{"compound": "ScRbO2", "space_group": "P6_3/mmc, no. 194", "method": "r2SCAN meta-GGA", "ΔHf [eV atom⁻¹]": -2.94}